We ran r2SCAN on SrHf2O5 (space group P21/c) and found that its energy of formation is -3.61 eV/atom.

We ran r2SCAN+U+rVV10 on Bi2FePdO6 (space group P21/c) and found that its energy of formation is -1.22 eV/atom.

We ran r2SCAN+U on Y₂FeMoO₆ (yttrium iron molybdenum oxide) (space group P2₁/c, #14) and found that its energy of formation is -2.92 eV/atom.

We ran r2SCAN+rVV10 on NiTiTe₄ (nickel titanium telluride) (space group P4/nbm, #125) and found that its energy of formation is -0.27 eV/atom.

We ran PBEsol on Li₄TaV₂Mo₅N₁₂ (space group P321, #150) and found that its energy of formation is -0.94 eV/atom.

When Cu5Se3 (space group Pmmn) is calculated with HSE06+D3, the energy of formation is -0.16 eV/atom.

When Ni2Pd3 (space group I4/mmm) is calculated with r2SCAN, the energy of formation is 0.00 eV/atom.

When intermetallic ScCr₂Co (space group P4mm, #99) is calculated with r2SCAN, the energy of formation is -0.07 eV/atom.

We ran r2SCAN on Ni₃RhSi₄ (nickel rhodium silicide) (space group Pm, #6) and found that its energy of formation is -0.56 eV/atom.

When TiPt3Sb5 (space group P21) is calculated with r2SCAN+rVV10, the energy of formation is -0.55 eV/atom.

When Mg2CoSe3 (space group P-3m1) is calculated with r2SCAN+rVV10, the energy of formation is -0.99 eV/atom.

We ran r2SCAN on BaTi₅GaN₂ (barium titanium gallium nitride) (space group I4mm, #107) and found that its energy of formation is -0.81 eV/atom.

We ran r2SCAN on Rh2VGe (space group I4/mmm) and found that its energy of formation is -0.54 eV/atom.

When CuFeSc₂O₆ (copper iron scandium oxide) (space group Ibca, #73) is calculated with r2SCAN+U, the energy of formation is -2.52 eV/atom.

When SrNd₂ZnO₅ (strontium neodymium zinc oxide) (space group Pna2₁, #33) (without spin polarization) is calculated with r2SCAN, the energy of formation is -3.00 eV/atom.

When Mg₃Al₃N₅ (magnesium aluminum nitride) (space group P2₁/c, #14) is calculated with HSE06, the energy of formation is -1.16 eV/atom.

We ran r2SCAN on intermetallic Ni₃Pd₄Cu (space group R3̄m, #166) and found that its energy of formation is 0.03 eV/atom.

When Ag2Mg2SiO5 (space group Ama2) is calculated with r2SCAN, the energy of formation is -2.18 eV/atom.

We ran r2SCAN+rVV10 on Ga₂Te (gallium telluride) (space group Pm, #6) and found that its energy of formation is -0.10 eV/atom.

When BiMnF₆ (bismuth manganese fluoride) (space group P4₂/m, #84) is calculated with r2SCAN+U+rVV10, the energy of formation is -2.66 eV/atom.

We ran r2SCAN on Mg₂ScTi₃S₈ (magnesium scandium titanium sulfide) (space group R3̄m, #166) and found that its energy of formation is -1.70 eV/atom.

We ran r2SCAN on intermetallic ScCuSn (space group F4̄3m, #216) and found that its energy of formation is -0.61 eV/atom.

When TiGe₃ (titanium germanide) (space group P2₁/m, #11) is calculated with r2SCAN, the energy of formation is -0.26 eV/atom.

We ran r2SCAN on InTaF₃ (indium tantalum fluoride) (space group Cmm2, #35) and found that its energy of formation is -2.46 eV/atom.

When Lu₃NiFe₂O₉ (lutetium nickel iron oxide) (space group Cc, #9) is calculated with r2SCAN+U, the energy of formation is -2.69 eV/atom.

When intermetallic YFe₅ (space group I4mm, #107) is calculated with r2SCAN, the energy of formation is 0.07 eV/atom.

We ran r2SCAN+rVV10 on CsGa₃Te₈Cl₁₂ (space group R32, #155) and found that its energy of formation is -0.98 eV/atom.

We ran r2SCAN on ScNi₄Si₃ (scandium nickel silicide) (space group Amm2, #38) and found that its energy of formation is -0.67 eV/atom.

We ran r2SCAN on Sr3Co2Ni4P6 (space group Immm) and found that its energy of formation is -0.85 eV/atom.

When ordered TlSn₀.₅Ge₀.₅Te₂ (space group I4̄2m, #121) is calculated with r2SCAN, the energy of formation is -0.23 eV/atom.

When MnGeTeO₆ (space group P6₃22, #182) is calculated with r2SCAN+U+rVV10, the energy of formation is -1.64 eV/atom.

We ran r2SCAN+rVV10 on Sr2N (space group R-3m) and found that its energy of formation is -0.72 eV/atom.